First-principles data

Nb5Ge3 (space group I4/mcm) / r2SCAN (remark: the crystal is unstable) / energy release (−ΔE) on reactive uptake of H2: 1.07 eV per molecule
BaSrPrSbO6 (space group F-43m) / r2SCAN / mass per unit volume: 6.12 g/cc / decomposition energy ΔEd (compound minus competing phases): 54 meV/atom
ZnGa2SnN4 (space group Pna21) / a photovoltaic cell's simulation (drift-diffusion, with HSE06's gap and AMSET on r²SCAN's bands) / power conversion efficiency under 520 nm laser illumination: 59.0 % / FF (laser, λ = 520 nm): 88 % / zero-bias spectral responsivity (SR) at a laser wavelength of 520 nm: 412 mA/W / Voc (520 nm laser): 1.63 V
Pd3Ge2 (space group Cmcm) / r2SCAN / E_f: -0.44 eV atom⁻¹
CaFe2Ge2 (space group C2/m) / r2SCAN / largest atom-resolved magnetic moment: 2.68 μ_B / magnetisation μ0M: 0.00 T / magnitude of the spin polarization at the Fermi level: 0.00 % / energy advantage of parallel spin alignment over the best alternative arrangement: -41 meV per magnetic atom
GeTa2O6 (space group C2/c) / r2SCAN / net magnetization: 0.00 μB/atom
Zr4V3CrAs4 (space group P4/mmm), (110) surface / r2SCAN / surface energy per unit area: 1.55 J m⁻²
Zr2AgSi (space group P-1) / a learned potential, on a structure that the potential relaxed and DFT didn't / MLIP-relaxed volume (no DFT relaxation): 18.65 Å³ per atom / energy of formation ΔEf from a machine-learned interatomic potential at the geometry optimized with that potential rather than DFT: -0.554 eV atom⁻¹ / ML-potential decomposition energy (negative if stable, structure relaxed by the potential and not by DFT): 52 meV/atom
TiWO4 (space group P21/m) / r2SCAN / E_f: -2.69 eV atom⁻¹
Ba2AlSi2O7Cl (space group P4bm) / HSE06 / mean atomic volume: 14.7 Å³ per atom
Ir5Bi (space group P4/nmm) / r2SCAN / mass per unit volume: 17.79 g/cc / decomposition energy ΔEd (compound minus competing phases): 64 meV/atom / atomisation energy per atom: 6.27 eV atom⁻¹ / density of states at the Fermi energy: 0.80 per eV per atom
K3TiMn2P3S (space group Cm), (010) face / r²SCAN+rVV10 / surface energy per unit area: 0.58 J m⁻²